Simulation summary

- Hg7S6Te (R-3m): PBEsol volume 21.2 A^3/atom
- ordered In0.5Ga0.5Se (Imma): r2SCAN ΔH_f -0.46 eV atom⁻¹
- Ta2Mo5 (R-3m): PET-OMat-S (machine-learned potential) modulus of rigidity (Hill average) 97.12 GPa, VRH Young's modulus 256.4 GPa, single-crystal elastic constant C11 359.7 GPa, single-crystal elastic constant C12 170.2 GPa, single-crystal elastic constant C13 183.2 GPa, single-crystal elastic constant C33 342.9 GPa
- Al3B5N8 (P-6m2), at 4 GPa: rev-vdW-DF2 volume 10.1 A^3/atom
- CuBeSe2 (I-42d): PBEsol+DMFT maximum long-time d-shell magnetic moment in the paramagnetic phase 0.011 μ_B, largest instantaneous d-shell moment m_inst 0.302 μ_B, ratio of the quasiparticle effective mass to the band mass 1.002
- ordered Zr0.5Ti1.5Ge (Fmm2): r2SCAN maximum distance from Ge to its first-shell neighbors 2.761 Å
- FeGa6Ge2 (P-62m), same cell size and shape as FeAl6Ge2: r2SCAN+SOC electronic DOS in a window of about ±0.2 eV centered on the Fermi energy 0.284 states/eV per atom
- CuMn2Se4 (C2/m): PBEsol volume 17.7 A^3/atom